{"formula": "H GB diffusion, Σ5 (001) twist boundary in fcc Cu", "xc": "r²SCAN", "remark": "this method missed its lab check", "E_m of interstitial H along [310] [eV]": 0.26, "E_m of interstitial H along [-130] [eV]": 0.26}
{"formula": "H diffusion along the Ir(111)/O-terminated α-quartz SiO2(0001) coincidence interface", "case": "13:4 surface unit cells, twist angle 13.9°, in-plane strain in SiO2 of -0.4% and -0.4%", "xc": "GGA-PBEsol", "remark": "the same calculation in r2SCAN missed its lab check; an idealized interface", "E_m of interstitial H along [-101] [eV]": 0.81, "E_m of interstitial H along [1-21] [eV]": 0.81}
{"formula": "hydrogen impurity diffusion along the Σ7 [-111](321) STGB of FCC iridium", "xc": "r²SCAN", "remark": "this method missed its lab check", "E_m of interstitial H along [-111] [eV]": 0.21, "E_m of interstitial H along [1-45] [eV]": 0.40}
{"formula": "H diffusing along the (10-12)[1-210] STGB of hcp Ru", "xc": "RPBE", "remark": "the same calculation in r2SCAN missed its lab check", "E_m of interstitial H along [1-210] [eV]": 0.27, "E_m of interstitial H along [10-1-1] [eV]": 0.71}
{"formula": "H diffusion along the coherent interface of Ir(111) with Ru(0001)", "case": "1:1 surface unit cells, twist angle 0°, in-plane strain in Ru of 0.5% and 0.5%", "xc": "RPBE", "remark": "the same calculation in r2SCAN missed its lab check; an idealized interface; the defect probably lies lower away from the interface", "E_m of interstitial H along [-101] [eV]": 0.37, "E_m of interstitial H along [1-21] [eV]": 0.37}